First-principles data

formula	space group	case	method	result
Sc2Ga4O9	C2/m, monoclinic	-	HSE06 hybrid DFT	ΔE_f -2.55 eV per atom
Ni2IrPt (10-11) surface	R-3m, rhombohedral	-	r2SCAN meta-GGA	electron work function 5.11 eV
IrPd6Au2Zn9 (331) surface	Cmmm, orthorhombic	-	r2SCAN meta-GGA	electron work function 4.81 eV
ScClF2	C2/m	-	HSE06+D3	magnetic moment per atom 0.00 Bohr magnetons per atom
La3Ni8P8 (103) surface	P4/mmm, tetragonal	NSP calculation	r2SCAN meta-GGA	electron work function 4.36 eV
HgZn3Si4As8	P2221	(100) surface	r2SCAN meta-GGA	E_surf 0.76 J m⁻²
Sc5Ta3N10 (10-1) surface	C2/m, monoclinic	-	r2SCAN meta-GGA	E_surf 1.28 J m⁻²
LaNb3O6	P63/mcm, hexagonal	-	HSE06 hybrid DFT	theoretical smallest valence-to-conduction band separation at the same k-point 2.14 eV